an isolated pair of neutral Ne and Y atoms (lowest electronic state found, classical scattering by the repulsive part of the potential, by centre-of-mass energy) was studied in scalar-relativistic CCSD(T) (remark: not checked against measurements; less sure, as one determinant describes the pair poorly), where its momentum-transfer cross section (at 100 eV) equals 3.13 Å², its momentum-transfer cross section (at 300 eV) equals 1.78 Å², its momentum-transfer cross section (at 1000 eV) equals 0.892 Å² and its momentum-transfer cross section (at 3000 eV) equals 0.403 Å².
a pair of neutral H and Mg atoms in vacuum (lowest electronic state found, classical scattering by the repulsive part of the potential, by centre-of-mass energy) was studied in scalar-relativistic Hartree-Fock (remark: not checked against measurements), where its momentum-transfer cross section (at 100 eV) equals 0.568 Å², its momentum-transfer cross section (at 300 eV) equals 0.205 Å² and its momentum-transfer cross section (at 1000 eV) equals 0.0579 Å².
Within scalar-relativistic LDA, a pair of neutral Ru and Bi atoms in vacuum (lowest electronic state found, classical scattering by the repulsive part of the potential, by centre-of-mass energy) (remark: not checked against measurements) is found to have a momentum-transfer cross section (at 100 eV) of 5.69 Å², a momentum-transfer cross section (at 300 eV) of 3.74 Å², a momentum-transfer cross section (at 1000 eV) of 2.14 Å² and a momentum-transfer cross section (at 3000 eV) of 1.20 Å².
Within scalar-relativistic Hartree-Fock, a pair of neutral I and Tl atoms in vacuum (lowest electronic state found, classical scattering by the repulsive part of the potential, by centre-of-mass energy) (remark: not checked against measurements) is found to have a momentum-transfer cross section (at 100 eV) of 6.18 Å², a momentum-transfer cross section (at 300 eV) of 4.05 Å², a momentum-transfer cross section (at 1000 eV) of 2.36 Å² and a momentum-transfer cross section (at 3000 eV) of 1.31 Å².
Within scalar-relativistic Hartree-Fock, an isolated pair of neutral Be and Nb atoms (lowest electronic state found, classical scattering by the repulsive part of the potential, by centre-of-mass energy) (remark: not checked against measurements) is found to have a momentum-transfer cross section (at 100 eV) of 2.28 Å², a momentum-transfer cross section (at 300 eV) of 1.21 Å², a momentum-transfer cross section (at 1000 eV) of 0.531 Å² and a momentum-transfer cross section (at 3000 eV) of 0.213 Å².
an isolated pair of neutral As and Tc atoms (lowest electronic state found, classical scattering by the repulsive part of the potential, by centre-of-mass energy) was studied in scalar-relativistic Hartree-Fock (remark: not checked against measurements), where its momentum-transfer cross section (at 100 eV) equals 4.57 Å², its momentum-transfer cross section (at 300 eV) equals 2.84 Å², its momentum-transfer cross section (at 1000 eV) equals 1.51 Å² and its momentum-transfer cross section (at 3000 eV) equals 0.811 Å².
Within scalar-relativistic MP2, a pair of neutral B and Ag atoms in vacuum (lowest electronic state found, classical scattering by the repulsive part of the potential, by centre-of-mass energy) (remark: not checked against measurements) is found to have a momentum-transfer cross section (at 100 eV) of 2.35 Å², a momentum-transfer cross section (at 300 eV) of 1.39 Å², a momentum-transfer cross section (at 1000 eV) of 0.644 Å² and a momentum-transfer cross section (at 3000 eV) of 0.277 Å².
an isolated pair of neutral Co and Pd atoms (lowest electronic state found, classical scattering by the repulsive part of the potential, by centre-of-mass energy) was studied in scalar-relativistic PBE0 (remark: not checked against measurements), where its momentum-transfer cross section (at 100 eV) equals 3.90 Å², its momentum-transfer cross section (at 300 eV) equals 2.47 Å², its momentum-transfer cross section (at 1000 eV) equals 1.39 Å² and its momentum-transfer cross section (at 3000 eV) equals 0.757 Å².
a pair of neutral N and S atoms in vacuum (lowest electronic state found, classical scattering by the repulsive part of the potential, by centre-of-mass energy) was studied in scalar-relativistic ωB97M-V (remark: not checked against measurements), where its momentum-transfer cross section (at 100 eV) equals 2.00 Å², its momentum-transfer cross section (at 300 eV) equals 1.10 Å², its momentum-transfer cross section (at 1000 eV) equals 0.446 Å² and its momentum-transfer cross section (at 3000 eV) equals 0.174 Å².
a pair of neutral Na and Ba atoms in vacuum (lowest electronic state found, classical scattering by the repulsive part of the potential, by centre-of-mass energy) was studied in scalar-relativistic CCSD(T) (remark: not checked against measurements; less sure, as one determinant describes the pair poorly), where its momentum-transfer cross section (at 100 eV) equals 4.00 Å², its momentum-transfer cross section (at 300 eV) equals 2.26 Å², its momentum-transfer cross section (at 1000 eV) equals 1.14 Å² and its momentum-transfer cross section (at 3000 eV) equals 0.530 Å².
a pair of neutral V and Se atoms in vacuum (lowest electronic state found, classical scattering by the repulsive part of the potential, by centre-of-mass energy) was studied in scalar-relativistic CCSD(T) (remark: not checked against measurements; less sure, as one determinant describes the pair poorly), where its momentum-transfer cross section (at 100 eV) equals 3.85 Å², its momentum-transfer cross section (at 300 eV) equals 2.36 Å² and its momentum-transfer cross section (at 1000 eV) equals 1.19 Å².
Within scalar-relativistic ωB97M-V, a pair of neutral Ru and Rh atoms in vacuum (lowest electronic state found, classical scattering by the repulsive part of the potential, by centre-of-mass energy) (remark: not checked against measurements) is found to have a momentum-transfer cross section (at 100 eV) of 4.45 Å², a momentum-transfer cross section (at 300 eV) of 3.01 Å², a momentum-transfer cross section (at 1000 eV) of 1.79 Å² and a momentum-transfer cross section (at 3000 eV) of 0.981 Å².
an isolated pair of neutral Ba and Bi atoms (lowest electronic state found, classical scattering by the repulsive part of the potential, by centre-of-mass energy) was studied in scalar-relativistic PBE0 (remark: not checked against measurements), where its momentum-transfer cross section (at 100 eV) equals 6.75 Å², its momentum-transfer cross section (at 300 eV) equals 4.24 Å², its momentum-transfer cross section (at 1000 eV) equals 2.41 Å² and its momentum-transfer cross section (at 3000 eV) equals 1.34 Å².
a pair of neutral Cu and Se atoms in vacuum (lowest electronic state found, classical scattering by the repulsive part of the potential, by centre-of-mass energy) was studied in scalar-relativistic ωB97M-V (remark: not checked against measurements), where its momentum-transfer cross section (at 100 eV) equals 3.61 Å², its momentum-transfer cross section (at 300 eV) equals 2.32 Å², its momentum-transfer cross section (at 1000 eV) equals 1.30 Å² and its momentum-transfer cross section (at 3000 eV) equals 0.662 Å².
Within scalar-relativistic ωB97M-V, an isolated pair of neutral B and O atoms (lowest electronic state found, classical scattering by the repulsive part of the potential, by centre-of-mass energy) (remark: not checked against measurements) is found to have a momentum-transfer cross section (at 100 eV) of 1.13 Å², a momentum-transfer cross section (at 300 eV) of 0.562 Å², a momentum-transfer cross section (at 1000 eV) of 0.195 Å² and a momentum-transfer cross section (at 3000 eV) of 0.0629 Å².
a homonuclear pair of neutral copper atoms in isolation (lowest electronic state found, classical scattering by the repulsive part of the potential, by centre-of-mass energy) was studied in scalar-relativistic r2SCAN (remark: not checked against measurements), where its momentum-transfer cross section (at 100 eV) equals 3.45 Å², its momentum-transfer cross section (at 300 eV) equals 2.17 Å², its momentum-transfer cross section (at 1000 eV) equals 1.14 Å² and its momentum-transfer cross section (at 3000 eV) equals 0.589 Å².
a pair of neutral Cr and Ag atoms in vacuum (lowest electronic state found, classical scattering by the repulsive part of the potential, by centre-of-mass energy) was studied in scalar-relativistic r2SCAN (remark: not checked against measurements), where its momentum-transfer cross section (at 100 eV) equals 4.09 Å², its momentum-transfer cross section (at 300 eV) equals 2.51 Å², its momentum-transfer cross section (at 1000 eV) equals 1.39 Å² and its momentum-transfer cross section (at 3000 eV) equals 0.733 Å².
Within scalar-relativistic CCSD(T), a pair of neutral Ca and Ge atoms in vacuum (lowest electronic state found, classical scattering by the repulsive part of the potential, by centre-of-mass energy) (remark: not checked against measurements) is found to have a momentum-transfer cross section (at 100 eV) of 3.83 Å², a momentum-transfer cross section (at 300 eV) of 2.23 Å², a momentum-transfer cross section (at 1000 eV) of 1.09 Å² and a momentum-transfer cross section (at 3000 eV) of 0.545 Å².
a pair of neutral Nb and Ba atoms in vacuum (lowest electronic state found, classical scattering by the repulsive part of the potential, by centre-of-mass energy) was studied in scalar-relativistic CCSD(T) (remark: not checked against measurements; less sure, as one determinant describes the pair poorly), where its momentum-transfer cross section (at 100 eV) equals 5.68 Å², its momentum-transfer cross section (at 300 eV) equals 3.61 Å², its momentum-transfer cross section (at 1000 eV) equals 1.96 Å² and its momentum-transfer cross section (at 3000 eV) equals 1.05 Å².
a pair of neutral Sr and Pd atoms in vacuum (lowest electronic state found, classical scattering by the repulsive part of the potential, by centre-of-mass energy) was studied in scalar-relativistic r2SCAN (remark: not checked against measurements), where its momentum-transfer cross section (at 100 eV) equals 4.62 Å², its momentum-transfer cross section (at 300 eV) equals 3.03 Å², its momentum-transfer cross section (at 1000 eV) equals 1.74 Å² and its momentum-transfer cross section (at 3000 eV) equals 0.913 Å².
Within scalar-relativistic LDA, a pair of neutral Ni and Y atoms in vacuum (lowest electronic state found, classical scattering by the repulsive part of the potential, by centre-of-mass energy) (remark: not checked against measurements) is found to have a momentum-transfer cross section (at 100 eV) of 3.61 Å², a momentum-transfer cross section (at 300 eV) of 2.34 Å², a momentum-transfer cross section (at 1000 eV) of 1.35 Å² and a momentum-transfer cross section (at 3000 eV) of 0.711 Å².
an isolated pair of neutral Cr and Ba atoms (lowest electronic state found, classical scattering by the repulsive part of the potential, by centre-of-mass energy) was studied in scalar-relativistic PBE0 (remark: not checked against measurements), where its momentum-transfer cross section (at 100 eV) equals 4.45 Å², its momentum-transfer cross section (at 300 eV) equals 2.78 Å², its momentum-transfer cross section (at 1000 eV) equals 1.49 Å² and its momentum-transfer cross section (at 3000 eV) equals 0.783 Å².
Within scalar-relativistic ωB97M-V, a pair of neutral Cu and Y atoms in vacuum (lowest electronic state found, classical scattering by the repulsive part of the potential, by centre-of-mass energy) (remark: not checked against measurements) is found to have a momentum-transfer cross section (at 100 eV) of 3.84 Å², a momentum-transfer cross section (at 300 eV) of 2.41 Å², a momentum-transfer cross section (at 1000 eV) of 1.37 Å² and a momentum-transfer cross section (at 3000 eV) of 0.726 Å².
Within scalar-relativistic Hartree-Fock, a pair of neutral He and Co atoms in vacuum (lowest electronic state found, classical scattering by the repulsive part of the potential, by centre-of-mass energy) (remark: not checked against measurements) is found to have a momentum-transfer cross section (at 100 eV) of 1.16 Å², a momentum-transfer cross section (at 300 eV) of 0.553 Å², a momentum-transfer cross section (at 1000 eV) of 0.222 Å² and a momentum-transfer cross section (at 3000 eV) of 0.0778 Å².
Within scalar-relativistic Hartree-Fock, a pair of neutral Na and Cd atoms in vacuum (lowest electronic state found, classical scattering by the repulsive part of the potential, by centre-of-mass energy) (remark: not checked against measurements) is found to have a momentum-transfer cross section (at 100 eV) of 3.62 Å², a momentum-transfer cross section (at 300 eV) of 2.12 Å², a momentum-transfer cross section (at 1000 eV) of 1.04 Å² and a momentum-transfer cross section (at 3000 eV) of 0.490 Å².
a pair of neutral Ne and Lu atoms in vacuum (lowest electronic state found, classical scattering by the repulsive part of the potential, by centre-of-mass energy) was studied in scalar-relativistic MP2 (remark: not checked against measurements; less sure, as one determinant describes the pair poorly), where its momentum-transfer cross section (at 100 eV) equals 3.24 Å², its momentum-transfer cross section (at 300 eV) equals 1.90 Å², its momentum-transfer cross section (at 1000 eV) equals 1.00 Å² and its momentum-transfer cross section (at 3000 eV) equals 0.499 Å².
a pair of neutral Be and Mg atoms in vacuum (lowest electronic state found, classical scattering by the repulsive part of the potential, by centre-of-mass energy) was studied in scalar-relativistic LDA (remark: not checked against measurements), where its momentum-transfer cross section (at 100 eV) equals 1.45 Å², its momentum-transfer cross section (at 300 eV) equals 0.695 Å², its momentum-transfer cross section (at 1000 eV) equals 0.244 Å² and its momentum-transfer cross section (at 3000 eV) equals 0.0761 Å².
a pair of neutral Ne and Se atoms in vacuum (lowest electronic state found, classical scattering by the repulsive part of the potential, by centre-of-mass energy) was studied in scalar-relativistic MP2 (remark: not checked against measurements), where its momentum-transfer cross section (at 100 eV) equals 2.75 Å², its momentum-transfer cross section (at 300 eV) equals 1.67 Å², its momentum-transfer cross section (at 1000 eV) equals 0.808 Å² and its momentum-transfer cross section (at 3000 eV) equals 0.365 Å².
Within scalar-relativistic MP2, an isolated pair of neutral Si and Ga atoms (lowest electronic state found, classical scattering by the repulsive part of the potential, by centre-of-mass energy) (remark: not checked against measurements) is found to have a momentum-transfer cross section (at 100 eV) of 3.06 Å².
Within scalar-relativistic ωB97M-V, an isolated pair of neutral S and Cu atoms (lowest electronic state found, classical scattering by the repulsive part of the potential, by centre-of-mass energy) (remark: not checked against measurements) is found to have a momentum-transfer cross section (at 100 eV) of 2.92 Å², a momentum-transfer cross section (at 300 eV) of 1.77 Å², a momentum-transfer cross section (at 1000 eV) of 0.939 Å² and a momentum-transfer cross section (at 3000 eV) of 0.443 Å².
Within scalar-relativistic r2SCAN, a pair of neutral Rb and Cs atoms in vacuum (lowest electronic state found, classical scattering by the repulsive part of the potential, by centre-of-mass energy) (remark: not checked against measurements) is found to have a momentum-transfer cross section (at 100 eV) of 6.22 Å², a momentum-transfer cross section (at 300 eV) of 3.63 Å², a momentum-transfer cross section (at 1000 eV) of 1.90 Å² and a momentum-transfer cross section (at 3000 eV) of 0.996 Å².
a pair of neutral C and Ti atoms in vacuum (lowest electronic state found, classical scattering by the repulsive part of the potential, by centre-of-mass energy) was studied in scalar-relativistic MP2 (remark: not checked against measurements), where its momentum-transfer cross section (at 100 eV) equals 1.89 Å², its momentum-transfer cross section (at 300 eV) equals 1.10 Å², its momentum-transfer cross section (at 1000 eV) equals 0.474 Å² and its momentum-transfer cross section (at 3000 eV) equals 0.188 Å².